Simulation summary

compound	symmetry	case	theory	result
InAlS3	Cm, #8	uniaxial [010] strain of -3%	PBE+D3(BJ)	largest In–ligand distance in the first coordination shell 2.666 angstrom; ⟨ε_⊥⟩ 0.585 %
Al5In3P2As2Sb4	Cm, #8	-0.8% biaxial strain parallel to (010)	DFT (PBEsol)	largest In–ligand distance in the first coordination shell 2.764 angstrom; relative change in the (010) interplanar spacing 0.584 %
ordered In0.25Al0.75Sb	Pmm2, #25	-1.5% biaxial strain parallel to (100)	DFT (PBE)	largest In–ligand distance in the first coordination shell 2.825 angstrom; relative change in the (100) interplanar spacing 0.980 %
In4TeSe2S	Fmm2, #42	-3% biaxial strain parallel to (001)	DFT (r2SCAN)	largest In–ligand distance in the first coordination shell 3.626 angstrom; relative change in the (001) interplanar spacing 2.738 %
In3Ga	Cmmm	-	DFT (PBEsol)	largest In–ligand distance in the first coordination shell 3.366 angstrom
In2AlNAs2	Imm2, #44	-	DFT (r2SCAN)	largest In–ligand distance in the first coordination shell 2.578 angstrom
InBAl2As4	Pm, #6	uniaxial [100] strain of -1.6%	DFT (LDA)	largest In–ligand distance in the first coordination shell 2.557 angstrom; ⟨ε_⊥⟩ 0.552 %
InGa3PAs3	Pmm2	-1.5% uniaxial strain along [010]	DFT (PBE)	largest In–ligand distance in the first coordination shell 2.637 angstrom; ⟨ε_⊥⟩ 0.346 %
In6PAs2Sb3	Cm	-0.5% biaxial strain in the (100) plane	DFT (r2SCAN)	largest In–ligand distance in the first coordination shell 3.209 angstrom; relative change in the (100) interplanar spacing 0.361 %
InGa3Al2N6	Cm	-1.5% biaxial strain in the (001) plane	DFT (LDA)	largest In–ligand distance in the first coordination shell 2.100 angstrom; relative change in the (001) interplanar spacing 1.209 %
InCrO3	Pna21, #33	+2.4% biaxial strain parallel to (100)	DFT (PBE)	largest In–ligand distance in the first coordination shell 2.460 angstrom; relative change in the (100) interplanar spacing -1.817 %
AuIn3	C2/m	-0.75% biaxial strain in the (001) plane	DFT (PBEsol)	largest In–ligand distance in the first coordination shell 3.548 angstrom; relative change in the (001) interplanar spacing 0.680 %